Simulation summary

1. monoclinic CdMgNSc (space group P2/m, #10), 3 + 3 superlattice: PBEsol atomic volume 17.6 A^3/atom